Task: estimate the HSEsol result for Ir₄PtNi (#6).
Answer: net spin moment 0.4 μB/atom

Task: estimate the HSE result for Fe₃Pt₂ (#194).
Answer: net spin moment 2.3 μB/atom

Q: What does GGA-PBEsol give for MnFe6Al5 (Cmmm) (-3% biaxial strain in the (001) plane, other dimensions held)?
A: The net spin moment is 0.3 μB/atom.

Q: What does rVV10 give for RuCo₃ (#187)?
A: The net spin moment is 1.0 μB/atom.

Task: estimate the r²SCAN result for Ti₃Au₂In (#123) (at 16 GPa) (remark: doubtful).
Answer: net spin moment 0.4 μB/atom

Task: estimate the MS0 result for V₂Ti₂O₇ (#12).
Answer: net spin moment 0.4 μB/atom

Q: What does GGA-PBEsol give for cubic CsMnCl₃ (+3% biaxial strain in the (001) plane)?
A: The net spin moment is 0.0 μB/atom.

Task: estimate the HSE result for RbGdSeS (P2/m) (on the lattice of CsGdSeS).
Answer: net spin moment 1.8 μB/atom

Q: What does vdW-DF-cx give for Fe₂Pd₃Ni₃ (#47)?
A: The net spin moment is 1.1 μB/atom.

Q: What does PBEsol+SOC give for MnGe₂ (#139)?
A: The net spin moment is 0.3 μB/atom.

Task: estimate the HSE result for Ba₂FePbO₆ (#225) (remark: not the ground state).
Answer: net spin moment 0.4 μB/atom

Q: What does AM05 give for Au3Ni4 (C2/m) (spins alternating (010) planes)?
A: The net spin moment is 0.0 μB/atom.

Task: estimate the r²SCAN result for UHg2 (P6/mmm) (+3.6% biaxial strain in the (0001) plane, other dimensions held).
Answer: net spin moment 1.0 μB/atom

Q: What does r²SCAN give for Y₂CoIr₂Au (#12)?
A: The net spin moment is 0.3 μB/atom.

Q: What does WC give for FeCo2Ga3 (P4/mmm)?
A: The net spin moment is 0.0 μB/atom.

Q: What does LDA+U give for CoGeO₃ (#155) (spins ferromagnetic)?
A: The net spin moment is 0.6 μB/atom.